Simulation summary

RPBE gives Si at the Σ19 (331)[1-10] symmetric-tilt GB of fcc Al (1.15 solute atoms per nm²) (remark: the same calculation in r2SCAN missed its lab check) a segregation energy from its most stable site in bulk Al (negative if bound) (most stable site) of -0.25 eV.